DFT results

Q: What does r2SCAN+rVV10 give for Al(111) in contact with YAlO3(100) (orthorhombic perovskite type) (remark: this method failed a lab check: a work of adhesion's change between two substrates)?
A: The W_sep is 1.17 J/m2, the W_adh (upper limit 2 × metal surface energy) is 1.17 J/m2 and the contact angle is 82 °.

Task: estimate the DFT (r2SCAN) result for VH2 on ZnO(000-1).
Answer: energy per unit interface area -1.13 J/m2

Task: estimate the r2SCAN+rVV10 with HSE06 band edges result for the hexagonal GdInO3(10-10)/chalcopyrite MgGeP2(001) heterointerface (remark: 4f levels left out).
Answer: E_v(GdInO3) - E_v(MgGeP2) -2.43 eV and E_c(GdInO3) - E_c(MgGeP2) -0.98 eV

Task: estimate the r2SCAN+rVV10 result for Al3Sc(111) in contact with SnO2(101) (rutile type).
Answer: interfacial distance 1.01 Å

Q: What does r2SCAN with HSE06 band edges give for AlN(0001) covered by Nb4N5 (remark: this method failed its lab check)?
A: The n-SBH is 3.05 eV and the p-SBH is 2.56 eV.

Task: estimate the r2SCAN+rVV10 result for the tetragonal InGaP2(112) [zincblende (110)]/tetragonal CdSnP2(110) heterointerface, fit 3 (remark: not checked against measurements).
Answer: E_v(InGaP2) - E_v(CdSnP2) -0.07 eV and E_c(InGaP2) - E_c(CdSnP2) 0.48 eV

Q: What does r2SCAN+rVV10 give for R-3m Ti5Al2C3(0001) on Fm-3m SrS(100)?
A: The smallest cross-interface atomic separation is 2.53 Å and the interfacial dipole is 3.11 eV.

Task: estimate the r2SCAN+rVV10 result for In(101) on MgWO4(010) (wolframite structure).
Answer: interfacial distance 2.82 Å

Task: estimate the DFT (r2SCAN) result for largely disordered CaIr in contact with Al2O3, interfacial oxygen 2 nm⁻² (remark: a learned potential made the glass).
Answer: metal work function after separation from the dielectric 2.851 eV and work of separation W_sep without relaxation 3.143 J/m2

Task: estimate the r2SCAN+rVV10 with HSE06 band edges result for wurtz-stannite Cu2ZnSiS4(010) with a cubic Fe(110) overlayer (remark: this method failed a lab check: a barrier's change between two metals on one substrate).
Answer: n-SBH 1.92 eV and p-SBH 0.78 eV

Q: What does r2SCAN+rVV10 with HSE06 band edges give for Fm-3m NbN(100) on R-3m Ba3As2O8(01-12) (remark: this method failed a lab check: a barrier's change between two metals on one substrate)?
A: The n-SBH is 0.95 eV and the p-SBH is 5.32 eV.

Q: What does r2SCAN+rVV10 give for RuAl(110) in contact with SrF2(110) (fluorite type)?
A: The interfacial distance is 2.34 Å.